DFT results

scalar-relativistic MP2 gives an isolated pair of neutral Co and Hg atoms (lowest electronic state found, spin-unrestricted) (remark: less sure, as one determinant describes the pair poorly; unlike r2SCAN's) a number of excess majority-spin electrons at a distance of 1.1 Å of 3.

scalar-relativistic r2SCAN predicts that a single gas-phase pair of neutral H and In atoms (lowest unrestricted SCF solution located) has a number of excess majority-spin electrons at a distance of 0.6 Å of 2, a number of excess majority-spin electrons at a distance of 0.7 Å of 2, a number of excess majority-spin electrons at a distance of 0.8 Å of 2, a number of excess majority-spin electrons at a distance of 0.9 Å of 0.00, a number of excess majority-spin electrons at a distance of 1 Å of 0.00 and a number of excess majority-spin electrons at a distance of 1.1 Å of 0.00.

scalar-relativistic Hartree-Fock gives a single gas-phase pair of neutral B and V atoms (lowest unrestricted SCF solution located) (remark: unlike r2SCAN's) a number of excess majority-spin electrons at a distance of 0.35 Å of 2, a number of excess majority-spin electrons at a distance of 0.4 Å of 2, a number of excess majority-spin electrons at a distance of 0.45 Å of 2, a number of excess majority-spin electrons at a distance of 0.5 Å of 2, a number of excess majority-spin electrons at a distance of 0.6 Å of 2 and a number of excess majority-spin electrons at a distance of 0.7 Å of 2.

scalar-relativistic Hartree-Fock predicts that a single gas-phase pair of neutral Fe and Hg atoms (lowest unrestricted SCF solution located) (remark: unlike r2SCAN's) has a number of excess majority-spin electrons at a distance of 0.6 Å of 2, a number of excess majority-spin electrons at a distance of 0.7 Å of 2, a number of excess majority-spin electrons at a distance of 0.8 Å of 2, a number of excess majority-spin electrons at a distance of 0.9 Å of 2, a number of excess majority-spin electrons at a distance of 1 Å of 4 and a number of excess majority-spin electrons at a distance of 1.3 Å of 6.

scalar-relativistic r2SCAN predicts that an isolated pair of neutral Ni and Y atoms (lowest electronic state found, spin-unrestricted) (remark: spin-contaminated, so the true ground state's may differ) has a number of excess majority-spin electrons at a distance of 1.4 Å of 1.

scalar-relativistic r2SCAN gives a single gas-phase pair of neutral Zn and Mo atoms (lowest unrestricted SCF solution located) a number of excess majority-spin electrons at a distance of 0.7 Å of 2, a number of excess majority-spin electrons at a distance of 0.8 Å of 2, a number of excess majority-spin electrons at a distance of 0.9 Å of 2, a number of excess majority-spin electrons at a distance of 1 Å of 2, a number of excess majority-spin electrons at a distance of 1.1 Å of 2 and a number of excess majority-spin electrons at a distance of 1.2 Å of 2.

scalar-relativistic ωB97M-V predicts that a single gas-phase pair of neutral Ni and Ta atoms (lowest unrestricted SCF solution located) (remark: unlike r2SCAN's) has a number of excess majority-spin electrons at a distance of 0.4 Å of 1 and a number of excess majority-spin electrons at a distance of 0.45 Å of 1.

scalar-relativistic MP2 gives a single gas-phase pair of neutral Na and Ba atoms (lowest unrestricted SCF solution located) (remark: unlike r2SCAN's) a number of excess majority-spin electrons at a distance of 0.9 Å of 1.

scalar-relativistic r2SCAN gives an isolated pair of neutral O and Cl atoms (lowest electronic state found, spin-unrestricted) a number of excess majority-spin electrons at a distance of 0.8 Å of 1, a number of excess majority-spin electrons at a distance of 0.9 Å of 1, a number of excess majority-spin electrons at a distance of 1 Å of 1, a number of excess majority-spin electrons at a distance of 1.1 Å of 1, a number of excess majority-spin electrons at a distance of 1.2 Å of 1 and a number of excess majority-spin electrons at a distance of 1.3 Å of 1.

scalar-relativistic CCSD(T) predicts that an isolated pair of neutral Mg and Ir atoms (lowest electronic state found, spin-unrestricted) (remark: unlike r2SCAN's) has a number of excess majority-spin electrons at a distance of 2 Å of 3.

scalar-relativistic LDA predicts that a single gas-phase pair of neutral Y and W atoms (lowest unrestricted SCF solution located) (remark: unlike r2SCAN's) has a number of excess majority-spin electrons at a distance of 1.8 Å of 3.

scalar-relativistic r2SCAN predicts that an isolated pair of neutral K and Rh atoms (lowest electronic state found, spin-unrestricted) has a number of excess majority-spin electrons at a distance of 0.25 Å of 2, a number of excess majority-spin electrons at a distance of 0.3 Å of 2, a number of excess majority-spin electrons at a distance of 0.35 Å of 4, a number of excess majority-spin electrons at a distance of 0.4 Å of 2, a number of excess majority-spin electrons at a distance of 0.45 Å of 0.00 and a number of excess majority-spin electrons at a distance of 0.5 Å of 0.00.

scalar-relativistic CCSD(T) gives a single gas-phase pair of neutral Ne and Te atoms (lowest unrestricted SCF solution located) (remark: unlike r2SCAN's) a number of excess majority-spin electrons at a distance of 0.3 Å of 0.00.

scalar-relativistic CCSD(T) gives an isolated pair of neutral Ge and Hf atoms (lowest electronic state found, spin-unrestricted) (remark: unlike r2SCAN's) a number of excess majority-spin electrons at a distance of 1.3 Å of 0.00.

scalar-relativistic LDA gives an isolated pair of neutral Li and Sc atoms (lowest electronic state found, spin-unrestricted) (remark: unlike r2SCAN's) a number of excess majority-spin electrons at a distance of 0.15 Å of 2.

scalar-relativistic r2SCAN predicts that a single gas-phase pair of neutral C and F atoms (lowest unrestricted SCF solution located) has a number of excess majority-spin electrons at a distance of 0.25 Å of 3, a number of excess majority-spin electrons at a distance of 0.3 Å of 3, a number of excess majority-spin electrons at a distance of 0.35 Å of 1, a number of excess majority-spin electrons at a distance of 0.4 Å of 1, a number of excess majority-spin electrons at a distance of 0.45 Å of 1 and a number of excess majority-spin electrons at a distance of 0.5 Å of 1.

scalar-relativistic r2SCAN gives a single gas-phase pair of neutral Na and Rb atoms (lowest unrestricted SCF solution located) a number of excess majority-spin electrons at a distance of 1.8 Å of 0.00, a number of excess majority-spin electrons at a distance of 2 Å of 0.00, a number of excess majority-spin electrons at a distance of 2.2 Å of 0.00, a number of excess majority-spin electrons at a distance of 2.4 Å of 0.00, a number of excess majority-spin electrons at a distance of 2.6 Å of 0.00 and a number of excess majority-spin electrons at a distance of 2.8 Å of 0.00.

scalar-relativistic r2SCAN gives a single gas-phase pair of neutral N and La atoms (lowest unrestricted SCF solution located) a number of excess majority-spin electrons at a distance of 0.2 Å of 2, a number of excess majority-spin electrons at a distance of 0.25 Å of 2, a number of excess majority-spin electrons at a distance of 0.3 Å of 2, a number of excess majority-spin electrons at a distance of 0.35 Å of 2, a number of excess majority-spin electrons at a distance of 0.4 Å of 2 and a number of excess majority-spin electrons at a distance of 0.5 Å of 2.

scalar-relativistic MP2 gives a free pair of neutral molybdenum atoms (lowest unrestricted SCF solution located) (remark: unlike r2SCAN's) a number of excess majority-spin electrons at a distance of 0.45 Å of 0.00, a number of excess majority-spin electrons at a distance of 0.5 Å of 0.00, a number of excess majority-spin electrons at a distance of 0.6 Å of 0.00, a number of excess majority-spin electrons at a distance of 0.7 Å of 0.00 and a number of excess majority-spin electrons at a distance of 2 Å of 2.

scalar-relativistic r2SCAN gives a single gas-phase pair of neutral O and Cr atoms (lowest unrestricted SCF solution located) a number of excess majority-spin electrons at a distance of 0.9 Å of 2, a number of excess majority-spin electrons at a distance of 1 Å of 2, a number of excess majority-spin electrons at a distance of 1.1 Å of 2, a number of excess majority-spin electrons at a distance of 1.2 Å of 4, a number of excess majority-spin electrons at a distance of 1.3 Å of 4 and a number of excess majority-spin electrons at a distance of 1.4 Å of 4.

scalar-relativistic r2SCAN gives a single gas-phase pair of neutral Cr and Pt atoms (lowest unrestricted SCF solution located) a number of excess majority-spin electrons at a distance of 1.3 Å of 2, a number of excess majority-spin electrons at a distance of 1.4 Å of 2, a number of excess majority-spin electrons at a distance of 1.5 Å of 4, a number of excess majority-spin electrons at a distance of 1.6 Å of 4, a number of excess majority-spin electrons at a distance of 1.8 Å of 4 and a number of excess majority-spin electrons at a distance of 2 Å of 4.

scalar-relativistic Hartree-Fock predicts that a single gas-phase pair of neutral Y and I atoms (lowest unrestricted SCF solution located) (remark: unlike r2SCAN's) has a number of excess majority-spin electrons at a distance of 0.35 Å of 4, a number of excess majority-spin electrons at a distance of 1.1 Å of 2, a number of excess majority-spin electrons at a distance of 1.2 Å of 4, a number of excess majority-spin electrons at a distance of 1.3 Å of 4, a number of excess majority-spin electrons at a distance of 1.4 Å of 4 and a number of excess majority-spin electrons at a distance of 1.6 Å of 0.00.

scalar-relativistic r2SCAN gives a single gas-phase pair of neutral Nb and Tl atoms (lowest unrestricted SCF solution located) a number of excess majority-spin electrons at a distance of 1.1 Å of 2, a number of excess majority-spin electrons at a distance of 1.3 Å of 4, a number of excess majority-spin electrons at a distance of 1.4 Å of 4, a number of excess majority-spin electrons at a distance of 1.5 Å of 4, a number of excess majority-spin electrons at a distance of 1.6 Å of 4 and a number of excess majority-spin electrons at a distance of 1.8 Å of 4.

scalar-relativistic r2SCAN gives a single gas-phase pair of neutral Si and Sb atoms (lowest unrestricted SCF solution located) a number of excess majority-spin electrons at a distance of 0.25 Å of 1, a number of excess majority-spin electrons at a distance of 0.3 Å of 1, a number of excess majority-spin electrons at a distance of 0.35 Å of 1, a number of excess majority-spin electrons at a distance of 0.45 Å of 3, a number of excess majority-spin electrons at a distance of 0.5 Å of 1 and a number of excess majority-spin electrons at a distance of 0.6 Å of 1.

scalar-relativistic LDA gives a single gas-phase pair of neutral Y and Pt atoms (lowest unrestricted SCF solution located) (remark: unlike r2SCAN's) a number of excess majority-spin electrons at a distance of 0.8 Å of 1.

scalar-relativistic r2SCAN gives an isolated pair of neutral Se and Sb atoms (lowest electronic state found, spin-unrestricted) a number of excess majority-spin electrons at a distance of 0.8 Å of 1, a number of excess majority-spin electrons at a distance of 0.9 Å of 1, a number of excess majority-spin electrons at a distance of 1 Å of 1, a number of excess majority-spin electrons at a distance of 1.1 Å of 1, a number of excess majority-spin electrons at a distance of 1.2 Å of 1 and a number of excess majority-spin electrons at a distance of 1.3 Å of 1.

scalar-relativistic r2SCAN gives a single gas-phase pair of neutral Ni and Xe atoms (lowest unrestricted SCF solution located) (remark: spin-contaminated, so the true ground state's may differ) a number of excess majority-spin electrons at a distance of 0.4 Å of 0.00 and a number of excess majority-spin electrons at a distance of 0.7 Å of 0.00.

scalar-relativistic r2SCAN gives a single gas-phase pair of neutral V and Kr atoms (lowest unrestricted SCF solution located) a number of excess majority-spin electrons at a distance of 0.25 Å of 1, a number of excess majority-spin electrons at a distance of 0.3 Å of 3, a number of excess majority-spin electrons at a distance of 0.35 Å of 1, a number of excess majority-spin electrons at a distance of 0.4 Å of 1, a number of excess majority-spin electrons at a distance of 0.45 Å of 1 and a number of excess majority-spin electrons at a distance of 0.5 Å of 1.

scalar-relativistic Hartree-Fock gives a single gas-phase pair of neutral Na and Nb atoms (lowest unrestricted SCF solution located) (remark: unlike r2SCAN's) a number of excess majority-spin electrons at a distance of 2 Å of 4, a number of excess majority-spin electrons at a distance of 2.2 Å of 4 and a number of excess majority-spin electrons at a distance of 2.4 Å of 4.

scalar-relativistic r2SCAN predicts that a free neutral Ar atom (lowest spin-unrestricted state found) has a net number of unpaired spins of 0.00 and a highest occupied orbital energy of -10.71 eV.

scalar-relativistic MP2 gives an isolated pair of neutral Mg and Ti atoms (lowest electronic state found, spin-unrestricted) (remark: unlike r2SCAN's) a number of excess majority-spin electrons at a distance of 1.4 Å of 0.00, a number of excess majority-spin electrons at a distance of 1.5 Å of 0.00, a number of excess majority-spin electrons at a distance of 1.6 Å of 0.00 and a number of excess majority-spin electrons at a distance of 1.8 Å of 0.00.

scalar-relativistic ωB97M-V predicts that a single gas-phase pair of neutral S and Tl atoms (lowest unrestricted SCF solution located) (remark: unlike r2SCAN's) has a number of excess majority-spin electrons at a distance of 0.3 Å of 1 and a number of excess majority-spin electrons at a distance of 0.35 Å of 1.